{"compound": "Al diffusion along the Σ17 (410)[001] symmetric tilt grain boundary in fcc Cu", "method": "DFT (r2SCAN)", "remark": "this method missed its lab check", "energy penalty for substitutional occupancy by Al relative to its most stable state there [eV]": 0.00, "energy of the Al–vacancy complex on Cu sites above the most stable Al configuration there [eV]": 0.38, "excess energy of interstitial or interstitialcy Al over the most favorable Al state there [eV]": 0.29}